Calculated properties

[r²SCAN] NaAuGe (Imm2): real dielectric function ε_1(633 nm) = 3.1, imaginary permittivity ε″ at 633 nm = 16
[r2SCAN+rVV10] Cs2CrSe2S (C2/c, No. 15): formation energy from the elements = -1.11 eV per atom
[r2SCAN shifted to the HSE06 gap] SrScS2F (P4/mmm): static refractive index n(0) = 2.24, electronic dielectric constant = 5.00, RI at 589 nm = 2.38, birefringence Δn at long wavelengths = 0.354, birefringence at 589 nm = 0.475, optical absorption edge at 1 μm⁻¹ (direct transitions only) = 2.81 eV
[r²SCAN] DyGa2 (P6/mmm): shear modulus μ = 63.8 GPa, elastic modulus (E) = 153 GPa, Poisson's ratio ν = 0.20, density = 8.12 g cm⁻³, inverse volume compressibility = 80.8 GPa, universal anisotropic index = 0.17